Within r²SCAN, a Re substitutional on Ti in TiSi2 (titanium disilicide) (#63) is found to have a net Bader charge of rhenium of -0.49 e, a μ(Re) of 0 μB, an Ω_rel of -2.2 Å^3 and a d_min(Re-Si) of 2.57 Å.
Within r²SCAN, decohesion at a (001) layer of rhenium atoms substituting for molybdenum in MoSi2 (moly disilicide) (#139) (C11b structure, 2.44 Re per nm² or 1 per 4 primitive cells of the plane, neutral cell, cut between atomic planes 1.33 Å apart, with Si outermost on both sides, with Re on the relaxed surface after cleaving) is found to have a net Bader charge of rhenium of -0.84 e, a d_min(Re-Si) of 2.52 Å and a height of rhenium relative to the outermost substrate atom of -1.29 Å.